orthorhombic OsIrSbTeS₂ (#29) / r²SCAN+rVV10 / cell volume per atom: 18 Å³ per atom
monoclinic HfMgK₂Te₄ (#10) / r²SCAN+rVV10 / cell volume per atom: 32 Å³ per atom
hexagonal YGd₃BaSi₃O₁₃ (#173) / r2SCAN meta-GGA / cell volume per atom: 13 Å³ per atom
rhombohedral Zr₃Sc₄RbN₈ (#166) / r2SCAN meta-GGA / cell volume per atom: 13 Å³ per atom
rhombohedral CdAl₂O₄ (cadmium aluminate) (#160) / r2SCAN meta-GGA / cell volume per atom: 11 Å³ per atom
monoclinic Sn₂₂GdSbO₄₈ (#8) / r2SCAN meta-GGA / cell volume per atom: 12 Å³ per atom
hexagonal AlNb₂Sc₂C₂Cl (#187) / r2SCAN meta-GGA / cell volume per atom: 15 Å³ per atom
tetragonal Sc₂ON (#141) / r2SCAN meta-GGA / cell volume per atom: 11 Å³ per atom
orthorhombic Sc₄Se₂S (#65) / r2SCAN meta-GGA / cell volume per atom: 21 Å³ per atom
Sc2NiSb2 (P-4m2) / r2SCAN meta-GGA / cell volume per atom: 22 Å³ per atom
trigonal Bi₂Sr₉Te₆ (#164) / r²SCAN+rVV10 / cell volume per atom: 38 Å³ per atom
orthorhombic Co₂GdAsN (#63) / r2SCAN meta-GGA / cell volume per atom: 14 Å³ per atom